Relaxed structures from a DFT study of these cases:
- a regular Ge-Ge bond with added 2 H near the interface of nitrided GeO2 on Ge(001)
- a regular Ge-Ge bond near the interface of nitrided GeO2 on Ge(001)

They can include metastable forms and reference structures, such as a clean host or a free molecule. Learned potentials proposed many of the starting structures, and made any amorphous part.

A periodic cell (Ge125H6N8O56, charge +1, net moment 1 μB), relaxed in HSE06:
195
Lattice="11.3532 0 0 0 11.3532 0 0.4159 -0.037 28.0251" pbc="T T T"
O 5.466 0.058 0.143
O 5.662 5.529 0.237
O 0.079 6.172 0.302
Ge 6.942 6.63 0.836
Ge 4.481 10.081 0.809
Ge 1.185 1.018 0.885
Ge 10.215 4.52 0.901
Ge 4.464 4.449 1.001
Ge 10.663 10.667 0.983
Ge 7.624 1.882 1.089
H 8.706 3.04 1.112
Ge 1.496 7.125 1.152
Ge 5.892 8.533 2.094
Ge 0.232 2.903 2.208
Ge 8.812 0.155 2.321
Ge 5.809 2.889 2.336
Ge 0.136 8.763 2.309
Ge 2.943 11.337 2.271
Ge 2.985 5.713 2.443
Ge 8.605 5.699 2.388
Ge 7.329 9.959 3.567
Ge 4.394 1.412 3.673
Ge 4.467 7.224 3.686
Ge 10.069 7.225 3.665
Ge 10.147 1.583 3.764
Ge 1.596 4.231 3.758
Ge 7.227 4.273 3.811
Ge 1.624 9.976 3.81
Ge 5.874 -0.005 5.03
Ge 0.196 0.102 5.142
Ge 0.145 5.729 5.063
Ge 5.838 5.776 5.139
Ge 8.675 8.605 5.12
Ge 3.026 2.833 5.155
Ge 8.691 2.905 5.198
Ge 3.049 8.556 5.172
Ge 7.265 1.415 6.513
Ge 4.428 4.308 6.532
Ge 1.597 7.1 6.515
Ge 7.269 7.179 6.548
Ge 4.474 9.985 6.542
Ge 10.122 10.013 6.531
Ge 1.598 1.462 6.596
Ge 10.108 4.348 6.558
Ge 5.85 2.862 7.911
Ge 0.186 8.546 7.91
Ge 3.032 0.024 7.955
Ge 8.689 0.041 7.962
Ge 0.164 2.9 7.971
Ge 3 5.697 7.965
Ge 8.69 5.759 7.95
Ge 5.848 8.56 7.984
Ge 4.435 1.453 9.347
Ge 7.261 4.306 9.313
Ge 10.093 1.474 9.397
Ge 1.591 4.283 9.394
Ge 4.42 7.121 9.396
Ge 10.126 7.155 9.357
Ge 1.622 9.924 9.352
Ge 7.286 9.971 9.377
Ge 0.188 11.338 10.738
Ge 5.849 0.038 10.753
Ge 3.015 2.838 10.774
Ge 8.644 2.932 10.773
Ge 0.18 5.732 10.772
Ge 5.856 5.677 10.777
Ge 3.008 8.528 10.84
Ge 8.699 8.544 10.773
Ge 1.617 1.368 12.16
Ge 7.194 1.511 12.16
Ge 4.438 4.24 12.189
Ge 10.07 4.365 12.179
Ge 7.291 7.109 12.18
Ge 10.132 9.931 12.183
Ge 4.487 9.964 12.209
Ge 1.579 7.086 12.259
Ge 8.673 0.091 13.437
Ge 11.468 2.814 13.423
Ge 3.077 0.01 13.638
Ge 3.041 5.617 13.613
Ge 5.904 8.512 13.612
Ge 5.761 2.822 13.699
Ge 8.686 5.779 13.688
Ge 11.47 8.477 13.677
Ge 10.047 1.474 14.875
Ge 1.526 4.109 14.862
Ge 7.359 10.046 14.9
Ge 7.277 4.247 14.991
Ge 4.48 7.063 15.005
Ge 1.642 9.903 14.967
Ge 4.375 1.39 15.249
Ge 9.993 7.211 15.281
Ge 11.559 0.081 16.15
Ge 0.341 5.704 16.238
Ge 2.754 8.152 16.317
Ge 8.719 2.88 16.355
Ge 6.025 5.779 16.411
Ge 2.507 2.55 16.517
O 1.669 6.8 16.534
Ge 9.058 9.255 16.484
Ge 5.973 11.286 16.482
O 7.278 6.952 16.927
N 1.231 1.307 17.18
H 9.644 3.732 17.218
N 10.46 10.294 17.165
O 4.97 10.205 17.47
Ge 7.221 1.598 17.772
O 11.534 4.779 17.769
O 5.353 5.221 17.947
N 2.929 3.601 18.027
O 3.154 8.278 18.019
O 5.678 2.45 18.062
N 8.096 9.352 18.083
Ge 7.324 7.756 18.496
Ge 4.67 3.758 18.602
Ge 4.539 9.034 18.692
Ge 1.537 0.636 18.83
Ge 11.076 9.624 18.777
O 1.349 10.247 18.81
Ge 1.528 4.453 18.858
O 11.181 7.889 18.91
O 5.709 7.83 19.101
O 3.182 0.938 19.3
N 8.153 1.109 19.322
Ge 8.399 10.605 19.446
O 1.854 5.992 19.61
O 8.3 6.836 19.57
O 8.542 3.997 19.82
O 9.998 10.206 20.039
O 0.405 0.965 20.105
O 0.911 3.604 20.245
Ge 0.463 6.876 20.189
O 4.133 9.69 20.245
O 4.79 3.759 20.35
O 7.135 10.017 20.483
Ge 3.884 -0.01 20.59
Ge 8.425 2.422 20.631
Ge 8.846 5.556 20.575
O 10.545 5.855 20.838
O 5.364 0.843 20.871
Ge 11.599 2.316 21.169
Ge 5.364 2.503 21.426
O 1.118 7.837 21.484
O 9.901 2.35 21.59
O 7.073 2.66 21.761
O 2.862 0.058 21.989
O 8.006 5.582 22.12
Ge 7.129 9.828 22.203
O 8.109 8.396 22.458
O 1.198 2.224 22.652
O 4.166 2.545 22.73
H 5.73 9.817 22.763
O 8.116 11.122 22.871
Ge 2.763 1.499 22.964
Ge 7.463 6.923 23.081
O 5.728 7.169 23.099
Ge 1.507 7.42 23.112
O 1.577 5.655 23.37
O 3.077 8.041 23.567
O 11.573 8.243 23.985
Ge 4.472 7.26 24.287
O 2.908 0.892 24.589
Ge 8.415 11.245 24.571
O 4.139 5.588 24.684
O 7.946 6.831 24.735
O 9.103 1.481 24.773
Ge 2.471 5.117 24.797
O 9.357 9.861 25.113
Ge 11.027 9.359 25.2
O 2.507 3.457 25.331
O 0.428 10.94 25.296
O 6.835 11.17 25.38
H 7.063 4.042 25.734
Ge 2.035 0.016 25.815
N 8.069 4.14 25.792
O 4.878 8.111 25.765
O 10.366 5.687 25.871
Ge 8.615 5.836 25.967
O 1.777 6.209 25.968
Ge 8.874 2.56 26.132
O 2.667 9.787 26.119
O 5.032 1.927 26.154
H 11.176 2.637 26.175
Ge 3.431 2.554 26.577
Ge 11.596 6.644 26.609
O 11.238 8.349 26.645
Ge 6.317 0.849 26.696
O 10.482 2.749 26.833
Ge 3.859 8.851 26.995
N 2.247 1.246 27.153
N 7.797 1.688 27.299
O 8.328 6.807 27.399
H 10.52 10.337 27.628
O 3.732 3.724 27.846
O 2.96 7.622 27.878

A periodic cell (Ge125H6N8O56, charge +1, net moment 1 μB), relaxed in HSE06:
195
Lattice="11.3532 0 0 0 11.3532 0 0.4159 -0.037 28.0251" pbc="T T T"
O 5.709 4.997 0.016
O 5.544 0.068 0.229
O 0.21 6.203 0.285
Ge 1.163 0.915 0.863
Ge 6.685 6.295 0.864
Ge 4.513 10.068 0.852
Ge 4.394 4.246 1.001
Ge 10.661 10.56 0.966
Ge 9.572 3.555 1.114
Ge 1.562 7.105 1.098
Ge 7.702 1.938 1.328
Ge 5.922 8.46 2.051
Ge 0.195 2.722 2.229
Ge 8.657 5.573 2.161
Ge 8.81 0.018 2.328
Ge 0.183 8.693 2.303
Ge 2.933 11.3 2.27
Ge 3.013 5.675 2.401
Ge 5.77 2.835 2.475
Ge 10.068 7.115 3.559
Ge 7.284 9.892 3.587
Ge 4.358 1.331 3.74
Ge 1.559 4.192 3.679
Ge 4.476 7.183 3.668
Ge 10.143 1.445 3.815
Ge 7.238 4.329 3.785
Ge 1.614 9.938 3.82
Ge 0.139 5.682 5.028
Ge 2.969 2.806 5.133
Ge 5.834 5.763 5.148
Ge 8.679 8.505 5.056
Ge 5.87 11.3 5.078
Ge 0.185 0.011 5.198
Ge 8.675 2.873 5.156
Ge 3.05 8.511 5.158
Ge 7.254 1.408 6.515
Ge 4.406 4.274 6.503
Ge 10.102 4.304 6.531
Ge 1.588 7.056 6.496
Ge 10.096 9.912 6.526
Ge 1.577 1.43 6.604
Ge 7.269 7.151 6.552
Ge 4.461 9.934 6.557
Ge 8.685 0.007 7.935
Ge 5.835 2.852 7.903
Ge 8.692 5.721 7.936
Ge 0.186 8.494 7.91
Ge 3.026 -0.004 7.953
Ge 0.149 2.875 7.97
Ge 3 5.67 7.951
Ge 5.852 8.532 7.995
Ge 4.43 1.434 9.338
Ge 7.25 4.291 9.306
Ge 1.61 9.9 9.345
Ge 10.081 1.441 9.387
Ge 1.586 4.266 9.384
Ge 4.415 7.094 9.394
Ge 10.12 7.119 9.354
Ge 7.282 9.963 9.374
Ge 0.185 11.323 10.734
Ge 5.848 0.032 10.751
Ge 3.013 2.825 10.764
Ge 8.636 2.914 10.76
Ge 0.178 5.713 10.77
Ge 5.86 5.669 10.777
Ge 3.007 8.516 10.832
Ge 8.701 8.532 10.762
Ge 1.615 1.36 12.153
Ge 7.189 1.507 12.16
Ge 4.436 4.231 12.178
Ge 10.062 4.354 12.17
Ge 7.289 7.111 12.176
Ge 10.129 9.923 12.179
Ge 4.483 9.959 12.203
Ge 1.572 7.082 12.252
Ge 8.67 0.087 13.433
Ge 11.47 2.815 13.413
Ge 3.08 0.01 13.634
Ge 3.038 5.615 13.594
Ge 5.906 8.518 13.609
Ge 5.765 2.832 13.699
Ge 8.694 5.792 13.68
Ge 11.474 8.483 13.678
Ge 10.047 1.479 14.86
Ge 1.52 4.123 14.851
Ge 7.351 10.058 14.908
Ge 7.278 4.273 14.986
Ge 4.469 7.068 14.983
Ge 1.645 9.912 14.972
Ge 4.375 1.4 15.24
Ge 9.99 7.234 15.285
Ge 11.565 0.104 16.145
Ge 0.344 5.729 16.226
Ge 8.73 2.903 16.331
Ge 2.764 8.16 16.32
Ge 6.019 5.813 16.398
Ge 2.514 2.571 16.501
Ge 9.056 9.293 16.5
Ge 5.972 11.311 16.488
O 1.673 6.816 16.558
O 7.227 7.038 16.912
N 1.234 1.335 17.175
H 9.658 3.744 17.201
N 10.465 10.327 17.173
O 4.981 10.242 17.505
Ge 7.231 1.635 17.752
O 11.534 4.805 17.76
N 2.94 3.625 18.013
O 5.36 5.27 17.951
O 3.198 8.267 18.021
O 5.701 2.496 18.084
N 8.086 9.417 18.108
Ge 7.323 7.81 18.488
Ge 4.676 3.801 18.593
Ge 4.549 9.062 18.714
Ge 1.549 0.668 18.821
Ge 1.535 4.475 18.834
Ge 11.102 9.654 18.771
O 1.376 10.276 18.801
O 11.21 7.919 18.9
O 5.751 7.906 19.19
O 3.19 0.982 19.299
N 8.192 1.169 19.298
O 8.363 6.885 19.502
Ge 8.438 10.668 19.455
O 1.879 6.006 19.592
O 8.561 4.051 19.806
O 10.032 10.237 20.039
O 0.425 0.988 20.11
O 0.885 3.64 20.215
Ge 0.501 6.906 20.169
O 4.785 3.811 20.346
O 4.131 9.732 20.258
Ge 8.881 5.615 20.528
Ge 3.892 0.035 20.588
Ge 8.442 2.474 20.607
O 7.223 10.209 20.609
O 10.568 5.913 20.845
O 5.372 0.894 20.864
Ge 11.611 2.35 21.158
Ge 5.368 2.554 21.409
O 1.18 7.858 21.458
O 9.908 2.39 21.585
O 7.086 2.711 21.746
O 2.88 0.108 21.994
O 7.987 5.703 22.05
Ge 7.262 10.038 22.323
O 8.186 8.552 22.505
O 1.215 2.279 22.637
O 4.189 2.588 22.735
H 5.876 10.047 22.92
Ge 2.774 1.551 22.964
Ge 7.456 7.067 22.971
O 5.734 7.332 23.04
Ge 1.538 7.395 23.082
O 8.274 11.279 23.091
O 1.673 5.63 23.285
O 3.071 8.08 23.582
O 11.536 8.134 23.932
Ge 4.493 7.323 24.261
O 2.904 0.923 24.586
O 4.213 5.632 24.615
O 7.939 6.867 24.636
Ge 2.55 5.116 24.734
H 7.478 3.932 24.754
Ge 8.591 11.238 24.794
O 0.469 10.849 25.127
Ge 11.091 9.265 25.17
O 9.397 9.743 25.207
O 9.44 1.322 25.333
O 2.59 3.462 25.262
N 8.245 4.084 25.395
O 7.021 11.235 25.613
Ge 8.692 5.774 25.709
O 4.963 8.145 25.746
Ge 2.021 -0.03 25.753
O 10.391 5.786 25.898
O 1.828 6.222 25.864
O 2.721 9.768 26.05
O 4.964 1.861 26.152
Ge 8.962 2.693 26.28
Ge 3.334 2.482 26.549
O 11.362 8.339 26.635
Ge 11.711 6.625 26.659
H 7.461 7.409 26.701
Ge 6.257 0.901 26.795
Ge 3.914 8.886 26.983
N 2.172 1.169 27.113
O 7.972 6.72 27.157
O 10.19 3.316 27.326
N 7.532 2.146 27.418
H 7.008 3.029 27.51
H 10.483 10.244 27.619
O 3.069 7.611 27.838
O 3.596 3.526 27.924

A periodic cell (Ge125H6N8O56), relaxed in HSE06:
195
Lattice="11.3532 0 0 0 11.3532 0 0.4159 -0.037 28.0251" pbc="T T T"
O 5.471 0.097 0.171
O 5.698 5.546 0.265
O 0.115 6.287 0.272
Ge 10.071 4.381 0.671
Ge 4.502 10.096 0.825
Ge 1.181 1.072 0.923
Ge 7.015 6.598 0.895
Ge 4.485 4.477 1.022
Ge 10.689 10.676 1.01
Ge 7.627 1.861 1.078
H 8.74 3.01 1.06
Ge 1.504 7.152 1.133
Ge 5.917 8.524 2.1
Ge 0.135 2.963 2.185
Ge 2.943 -0.003 2.281
Ge 8.826 0.157 2.34
Ge 5.834 2.91 2.347
Ge 0.155 8.765 2.332
Ge 8.704 5.594 2.38
Ge 2.971 5.726 2.443
Ge 7.329 9.964 3.579
Ge 4.404 1.425 3.673
Ge 1.569 4.221 3.73
Ge 4.462 7.228 3.689
Ge 10.053 7.213 3.655
Ge 10.162 1.593 3.777
Ge 7.235 4.311 3.827
Ge 1.627 9.99 3.829
Ge 5.877 0.005 5.037
Ge 3.016 2.848 5.139
Ge 0.147 5.736 5.055
Ge 8.686 8.603 5.117
Ge 0.188 0.103 5.158
Ge 8.685 2.909 5.2
Ge 5.822 5.777 5.15
Ge 3.05 8.56 5.179
Ge 7.268 1.422 6.521
Ge 4.414 4.311 6.537
Ge 1.593 7.099 6.516
Ge 7.267 7.183 6.545
Ge 4.476 9.99 6.546
Ge 10.117 10.009 6.541
Ge 1.6 1.469 6.593
Ge 10.111 4.353 6.554
Ge 5.844 2.865 7.912
Ge 8.689 5.761 7.947
Ge 0.185 8.543 7.914
Ge 3.03 0.029 7.955
Ge 8.687 0.043 7.969
Ge 0.164 2.905 7.97
Ge 2.991 5.699 7.972
Ge 5.851 8.563 7.987
Ge 7.26 4.307 9.311
Ge 4.433 1.454 9.35
Ge 10.092 1.476 9.398
Ge 1.586 4.286 9.4
Ge 4.419 7.123 9.396
Ge 10.123 7.152 9.36
Ge 1.621 9.925 9.351
Ge 7.285 9.973 9.383
Ge 0.187 -0.015 10.738
Ge 5.846 0.038 10.757
Ge 3.011 2.839 10.777
Ge 8.642 2.934 10.774
Ge 0.173 5.729 10.78
Ge 5.855 5.678 10.776
Ge 3.006 8.529 10.84
Ge 8.697 8.543 10.777
Ge 1.614 1.367 12.163
Ge 7.193 1.51 12.161
Ge 4.438 4.24 12.189
Ge 10.065 4.363 12.185
Ge 7.288 7.107 12.182
Ge 10.131 9.931 12.183
Ge 4.483 9.964 12.212
Ge 1.579 7.086 12.26
Ge 8.671 0.09 13.44
Ge 11.465 2.812 13.427
Ge 3.073 0.007 13.641
Ge 3.042 5.616 13.614
Ge 5.902 8.51 13.614
Ge 5.759 2.82 13.7
Ge 8.681 5.775 13.692
Ge 11.468 8.475 13.676
Ge 10.044 1.471 14.88
Ge 1.528 4.105 14.862
Ge 7.359 10.042 14.902
Ge 7.273 4.241 14.996
Ge 4.481 7.06 15.01
Ge 1.638 9.899 14.968
Ge 4.372 1.388 15.249
Ge 9.993 7.207 15.279
Ge 11.555 0.074 16.154
Ge 0.34 5.699 16.236
Ge 2.75 8.149 16.317
Ge 8.715 2.875 16.362
Ge 6.025 5.772 16.416
Ge 2.503 2.543 16.519
O 1.666 6.796 16.544
Ge 9.056 9.244 16.485
Ge 5.972 11.283 16.48
O 7.287 6.93 16.941
N 1.226 1.301 17.185
H 9.636 3.727 17.229
N 10.454 10.289 17.169
O 4.967 10.203 17.471
Ge 7.217 1.588 17.778
O 11.531 4.77 17.765
O 5.343 5.213 17.948
N 2.924 3.592 18.032
O 3.144 8.284 18.021
O 5.675 2.444 18.066
N 8.097 9.337 18.084
Ge 7.321 7.746 18.505
Ge 4.665 3.75 18.606
Ge 4.534 9.033 18.691
Ge 1.534 0.627 18.833
Ge 11.069 9.616 18.78
O 1.341 10.239 18.812
Ge 1.521 4.446 18.859
O 11.173 7.88 18.913
O 5.696 7.818 19.085
O 3.179 0.927 19.301
N 8.144 1.095 19.331
Ge 8.391 10.59 19.451
O 1.849 5.984 19.608
O 8.275 6.828 19.6
O 8.546 3.99 19.831
O 9.992 10.199 20.043
O 0.407 0.954 20.113
O 0.896 3.595 20.24
Ge 0.463 6.873 20.195
O 4.129 9.687 20.246
O 4.788 3.752 20.352
O 7.123 9.972 20.465
Ge 3.88 -0.013 20.596
Ge 8.424 2.412 20.638
Ge 8.844 5.548 20.595
O 10.544 5.851 20.839
O 5.364 0.838 20.867
Ge 11.599 2.307 21.176
Ge 5.363 2.496 21.429
O 1.126 7.841 21.473
O 9.9 2.331 21.593
O 7.071 2.657 21.761
O 2.861 0.06 21.996
O 8.02 5.564 22.146
Ge 7.086 9.776 22.188
O 8.098 8.372 22.476
O 1.2 2.22 22.654
O 4.166 2.543 22.728
H 5.675 9.75 22.713
O 8.029 11.097 22.85
Ge 2.765 1.499 22.98
Ge 7.453 6.898 23.11
O 5.721 7.158 23.078
Ge 1.513 7.458 23.116
O 1.573 5.69 23.369
O 3.096 8.068 23.536
O 11.603 8.377 23.925
Ge 4.473 7.276 24.279
Ge 8.338 11.246 24.547
O 2.923 0.898 24.598
O 8.932 1.518 24.677
O 4.136 5.607 24.67
Ge 2.465 5.148 24.805
O 7.871 6.8 24.777
O 9.363 9.92 25.081
Ge 11.039 9.436 25.183
O 2.535 3.486 25.329
O 0.434 11.025 25.334
O 6.785 11.131 25.401
O 4.889 8.146 25.741
O 10.395 5.827 25.773
Ge 2.063 0.043 25.853
H 11.035 1.93 25.945
H 7.116 4.072 25.924
N 8.124 4.16 25.868
O 1.801 6.305 25.927
Ge 8.657 5.867 26.002
Ge 8.897 2.548 26.101
O 2.671 9.8 26.123
O 5.041 1.952 26.163
O 10.595 2.545 26.544
Ge 3.443 2.592 26.596
Ge 11.621 6.716 26.607
O 11.266 8.428 26.611
Ge 6.314 0.859 26.703
Ge 3.888 8.88 26.993
N 2.29 1.263 27.188
N 7.819 1.672 27.281
O 8.356 6.838 27.428
H 10.529 10.34 27.663
O 3.76 3.771 27.846
O 3.031 7.647 27.901

A periodic cell (Ge125H6N8O56, charge +1, net moment 1 μB), relaxed in HSE06:
195
Lattice="11.3532 0 0 0 11.3532 0 0.4159 -0.037 28.0251" pbc="T T T"
O 5.475 0.098 0.169
O 5.695 5.544 0.261
O 0.114 6.282 0.264
Ge 10.082 4.394 0.652
Ge 4.504 10.096 0.81
Ge 1.18 1.072 0.914
Ge 7.015 6.594 0.88
Ge 4.481 4.476 1.012
Ge 10.685 10.677 1.001
Ge 7.629 1.867 1.067
H 8.739 3.016 1.06
Ge 1.501 7.147 1.125
Ge 5.915 8.524 2.094
Ge 0.137 2.966 2.178
Ge 8.823 0.159 2.334
Ge 5.834 2.908 2.34
Ge 0.15 8.765 2.324
Ge 2.944 11.349 2.273
Ge 8.707 5.596 2.374
Ge 2.97 5.724 2.44
Ge 10.05 7.215 3.645
Ge 7.329 9.963 3.567
Ge 4.403 1.424 3.661
Ge 1.57 4.22 3.724
Ge 4.461 7.229 3.678
Ge 10.162 1.595 3.764
Ge 7.235 4.312 3.814
Ge 1.626 9.99 3.815
Ge 5.877 0.005 5.033
Ge 3.017 2.846 5.136
Ge 0.145 5.737 5.051
Ge 5.82 5.777 5.147
Ge 8.683 8.606 5.116
Ge 0.185 0.102 5.152
Ge 8.687 2.91 5.196
Ge 3.049 8.562 5.175
Ge 7.269 1.422 6.51
Ge 4.414 4.311 6.528
Ge 10.111 4.352 6.547
Ge 1.593 7.1 6.507
Ge 7.266 7.183 6.536
Ge 4.477 9.989 6.536
Ge 10.117 10.009 6.534
Ge 1.601 1.467 6.583
Ge 5.844 2.864 7.913
Ge 8.687 5.759 7.949
Ge 0.184 8.543 7.916
Ge 3.031 0.027 7.955
Ge 8.686 0.044 7.969
Ge 0.164 2.903 7.971
Ge 2.991 5.699 7.971
Ge 5.851 8.563 7.988
Ge 4.434 1.453 9.345
Ge 7.258 4.305 9.307
Ge 1.621 9.925 9.346
Ge 10.092 1.476 9.392
Ge 1.586 4.285 9.394
Ge 4.419 7.121 9.389
Ge 10.121 7.152 9.355
Ge 7.285 9.974 9.378
Ge 0.187 -0.014 10.743
Ge 5.846 0.038 10.765
Ge 3.011 2.839 10.781
Ge 8.641 2.931 10.782
Ge 0.171 5.727 10.784
Ge 5.854 5.676 10.784
Ge 3.006 8.528 10.843
Ge 8.697 8.544 10.783
Ge 1.616 1.368 12.162
Ge 7.191 1.511 12.165
Ge 4.442 4.232 12.189
Ge 10.061 4.363 12.185
Ge 7.287 7.106 12.181
Ge 10.133 9.932 12.183
Ge 4.482 9.96 12.21
Ge 1.579 7.083 12.255
Ge 11.466 2.813 13.439
Ge 8.673 0.087 13.455
Ge 3.075 0.008 13.648
Ge 3.04 5.613 13.621
Ge 5.897 8.507 13.625
Ge 5.759 2.818 13.718
Ge 8.676 5.774 13.7
Ge 11.471 8.473 13.686
Ge 10.042 1.476 14.887
Ge 1.534 4.104 14.868
Ge 7.351 10.04 14.905
Ge 7.274 4.242 15.005
Ge 4.476 7.055 15.011
Ge 1.641 9.902 14.969
Ge 4.374 1.381 15.257
Ge 9.988 7.206 15.275
Ge 11.556 0.078 16.168
Ge 0.336 5.696 16.249
Ge 2.75 8.154 16.335
Ge 8.713 2.874 16.378
Ge 6.023 5.778 16.428
Ge 2.503 2.542 16.536
O 1.636 6.825 16.534
Ge 9.055 9.252 16.498
Ge 5.971 11.274 16.501
O 7.271 6.955 16.932
N 1.228 1.3 17.194
H 9.639 3.728 17.238
N 10.459 10.286 17.172
O 4.962 10.174 17.458
Ge 7.215 1.587 17.796
O 11.535 4.763 17.769
O 5.671 2.451 18.045
N 2.927 3.596 18.038
O 5.347 5.218 17.958
O 3.149 8.263 18.035
N 8.096 9.344 18.091
Ge 7.322 7.75 18.511
Ge 4.669 3.752 18.614
Ge 4.535 9.025 18.706
Ge 1.535 0.627 18.847
Ge 11.069 9.615 18.792
O 1.342 10.239 18.807
Ge 1.523 4.444 18.872
O 11.174 7.88 18.915
O 5.702 7.814 19.101
O 3.185 0.924 19.297
N 8.144 1.098 19.343
Ge 8.389 10.593 19.466
O 1.847 5.986 19.608
O 8.296 6.814 19.569
O 8.549 3.985 19.832
O 9.992 10.201 20.05
O 0.408 0.95 20.125
O 0.902 3.586 20.246
Ge 0.462 6.873 20.201
O 4.128 9.691 20.251
O 4.799 3.752 20.356
O 7.114 9.975 20.467
Ge 3.885 -0.007 20.601
Ge 8.845 5.545 20.591
Ge 8.427 2.414 20.652
O 10.546 5.845 20.837
O 5.369 0.845 20.865
Ge 11.601 2.304 21.19
Ge 5.369 2.499 21.441
O 1.123 7.846 21.475
O 9.903 2.331 21.604
O 7.075 2.659 21.774
O 2.861 0.069 21.995
O 8.011 5.566 22.134
Ge 7.082 9.777 22.192
O 8.095 8.372 22.462
O 1.202 2.224 22.666
O 4.169 2.546 22.735
H 5.672 9.755 22.721
O 8.032 11.096 22.847
Ge 2.768 1.503 22.986
Ge 7.451 6.9 23.102
O 5.72 7.16 23.074
Ge 1.512 7.459 23.118
O 1.569 5.691 23.368
O 3.094 8.07 23.537
O 11.599 8.369 23.931
Ge 4.472 7.274 24.273
Ge 8.34 11.245 24.545
O 2.929 0.895 24.602
O 8.944 1.514 24.676
O 4.136 5.604 24.665
Ge 2.464 5.148 24.802
O 7.88 6.805 24.766
O 9.36 9.917 25.082
Ge 11.035 9.435 25.182
O 2.532 3.486 25.327
O 0.431 11.024 25.331
O 6.785 11.135 25.395
O 4.889 8.141 25.738
Ge 2.06 0.039 25.849
O 10.398 5.82 25.771
H 7.115 4.072 25.914
N 8.123 4.161 25.864
O 1.807 6.308 25.928
H 11.047 1.951 25.956
Ge 8.659 5.867 25.988
Ge 8.898 2.55 26.092
O 2.661 9.796 26.13
O 5.04 1.955 26.166
Ge 3.44 2.591 26.59
O 10.591 2.556 26.554
Ge 11.622 6.719 26.596
O 11.264 8.429 26.612
Ge 6.315 0.86 26.697
Ge 3.887 8.875 26.985
N 2.288 1.262 27.184
N 7.818 1.675 27.275
O 8.356 6.833 27.419
H 10.517 10.336 27.659
O 3.752 3.768 27.847
O 3.043 7.647 27.913
